DFT (PBE) run on wurtzite ZnS (P63mc), (10-10)-oriented surface, film 6.5 angstroms in thickness finished: electron affinity (EA) = 3.32 eV; vs experimental value: ZnS (phase not stated): electron affinity = 3.9 eV (300 K)
DFT-LDA run on AlGaN2 (R-3m), (11-20)-oriented surface, film 8.9 angstroms in thickness finished: electron affinity (EA) = 4.62 eV